DFT results

[DFT-LDA] tetragonal InKSe2 in I4/mcm, No. 140: energy of formation = -0.91 eV per atom